Calculated properties

Task: estimate the r2SCAN+rVV10 result for Pnma Ir3Si4(100) on Pm-3m ScAl3(100).
Answer: work of separation 2.94 J m⁻², shortest nearest-neighbor distance across the interface 2.36 Å and work function difference (film minus the substrate) 0.481 eV

Task: estimate the r2SCAN+rVV10 result for the cubic BaO(100)/tetragonal Bi2O2Se(112) interface.
Answer: work of separation 0.788 J m⁻², shortest nearest-neighbor distance across the interface 2.18 Å and interface dipole Δ -1.95 eV

Task: estimate the r2SCAN+rVV10 result for the orthorhombic P(010)/cubic CdTe(110) interface.
Answer: work of separation 0.222 J m⁻², shortest nearest-neighbor distance across the interface 3.60 Å and interface dipole Δ 0.166 eV

Q: What does r2SCAN+rVV10 give for the tetragonal MnF2(100)/cubic C(100) interface?
A: The work of separation is 0.784 J m⁻², the shortest nearest-neighbor distance across the interface is 2.17 Å and the interface dipole Δ is 0.815 eV.

Task: estimate the r2SCAN+rVV10 result for the bcc Nb(100)/orthorhombic Ca2SnO4(101) interface (remark: this method failed a lab check: work of separation).
Answer: work of separation 2.13 J m⁻²

Q: What does r2SCAN+rVV10 give for the tetragonal Cu2WS4(001)/cubic Ge(110) interface, lattice match 2?
A: The work of separation is 0.362 J m⁻², the shortest nearest-neighbor distance across the interface is 2.42 Å and the interface dipole Δ is -0.0471 eV.

Task: estimate the r2SCAN+rVV10 result for the orthorhombic Ca2Sn(001)/rhombohedral RbSmSe2(11-20) interface.
Answer: work of separation 0.743 J m⁻², shortest nearest-neighbor distance across the interface 2.85 Å and interface dipole Δ 0.455 eV

Task: estimate the r2SCAN+rVV10 result for P63/mmc Ti(0001) on Pm-3m PrB6(111).
Answer: work of separation 4.17 J m⁻², shortest nearest-neighbor distance across the interface 2.39 Å and work function difference (film minus the substrate) 0.633 eV

Task: estimate the r2SCAN+rVV10 result for Fm-3m Li2Se(110) on Fd-3m Ge(110), fit 2.
Answer: work of separation 1.08 J m⁻², shortest nearest-neighbor distance across the interface 2.54 Å and interface dipole Δ -1.48 eV

Q: What does r2SCAN+rVV10 give for the cubic Fe(110)/rhombohedral NiS(11-20) interface?
A: The work of separation is 3.13 J m⁻², the shortest nearest-neighbor distance across the interface is 2.25 Å and the work function difference (film minus the substrate) is -0.614 eV.

Q: What does r2SCAN+rVV10 give for the fcc Pt(111)/rhombohedral Ca2PI(0001) interface (remark: this method failed a lab check: work of separation)?
A: The work of separation is 0.739 J m⁻².

Q: What does r2SCAN+rVV10 give for the tetragonal TeO2(101)/orthorhombic FeSe2(010) interface?
A: The work of separation is 0.393 J m⁻², the shortest nearest-neighbor distance across the interface is 2.83 Å and the interface dipole Δ is -0.223 eV.

Task: estimate the r2SCAN+rVV10 result for the tetragonal Bi2O2Se(112)/trigonal SrMg2As2(10-11) interface.
Answer: work of separation 0.820 J m⁻², shortest nearest-neighbor distance across the interface 1.96 Å and interface dipole Δ 0.319 eV

Q: What does r2SCAN+rVV10 give for the orthorhombic BiTi8O7(010)/hexagonal BaAgP(11-20) interface, lattice match 2 (remark: this method failed a lab check: work of separation)?
A: The work of separation is 1.18 J m⁻².

Q: What does r2SCAN+rVV10 give for the D88 Ti5Si3(0001)/tetragonal HfO2(101) interface (remark: this method failed a lab check: work of separation)?
A: The work of separation is 2.03 J m⁻².

Task: estimate the r2SCAN+rVV10 result for the tetragonal Ba2Nb5O9(001)/orthorhombic FeAl6(100) interface.
Answer: work of separation 1.74 J m⁻², shortest nearest-neighbor distance across the interface 1.85 Å and work function difference (film minus the substrate) -0.573 eV

Task: estimate the r2SCAN+rVV10 result for the cubic Cu3NbSe4(100)/cubic BaSnO3(100) interface.
Answer: work of separation 0.803 J m⁻², shortest nearest-neighbor distance across the interface 2.00 Å and interface dipole Δ 0.282 eV

Q: What does r2SCAN+rVV10 give for the orthorhombic Bi2O2S(110)/tetragonal AlInP2(001) [zincblende (100)] interface?
A: The work of separation is 0.612 J m⁻², the shortest nearest-neighbor distance across the interface is 2.13 Å and the interface dipole Δ is -0.666 eV.

Task: estimate the r2SCAN+rVV10 result for the cubic Nb3Pt(100)/orthorhombic YGe(001) interface.
Answer: work of separation 2.95 J m⁻², shortest nearest-neighbor distance across the interface 2.44 Å and work function difference (film minus the substrate) 1.11 eV

Q: What does r2SCAN+rVV10 give for Fm-3m Pt(110) on Fdd2 TiP2S6(100) (remark: this method failed a lab check: work of separation)?
A: The work of separation is 1.80 J m⁻².

Task: estimate the r2SCAN+rVV10 result for Fm-3m TaN(100) on P4/mbm Nb3B2(110).
Answer: work of separation 3.39 J m⁻², shortest nearest-neighbor distance across the interface 2.14 Å and work function difference (film minus the substrate) -1.71 eV

Task: estimate the r2SCAN+rVV10 result for the tetragonal AgGaS2(101)/antifluorite Na2Te(111) interface.
Answer: work of separation 0.506 J m⁻², shortest nearest-neighbor distance across the interface 2.64 Å and interface dipole Δ 1.49 eV

Q: What does r2SCAN+rVV10 give for the body-centered tetragonal In(001)/tetragonal ZrSiSe(001) interface?
A: The work of separation is 0.519 J m⁻², the shortest nearest-neighbor distance across the interface is 2.91 Å and the work function difference (film minus the substrate) is -0.971 eV.

Task: estimate the r2SCAN+rVV10 result for the orthorhombic Au2O3(010)/monoclinic SrBi2O4(100) interface.
Answer: work of separation 1.15 J m⁻², shortest nearest-neighbor distance across the interface 2.01 Å and interface dipole Δ 2.79 eV